Computed values

Calculations on Mo on Ru's site in RuTi (Pm-3m) (rich limits set by the pure elements or spontaneous vacancies, ignoring other compounds) with optB86b-vdW on r2SCAN geometries (remark: not checked against measurements) yield an E_sol(Mo), Ru-rich, μ_Mo = E_bulk(Mo) of 0.85 eV and an E_sol(Mo), Ti-rich, μ_Mo = E_bulk(Mo) of -0.68 eV.
With DFT (PBEsol), we obtain for a rutile cell of 8 TiO2 formula units with 1 Ti replaced with Be and 1 O atom removed (lowest in energy of the arrangements tried, relaxed to σij = 0, P1 space group, indexed on the ideal rutile cell with a ≤ b) (remark: not checked against measurements) a lattice parameter a of 4.617 angstrom, a lattice parameter b of 4.644 angstrom, a c lattice parameter of 2.923 angstrom, a formula-unit volume of 31.32 Å^3 and a maximum lattice angle deviation from 90° of 1.9 °.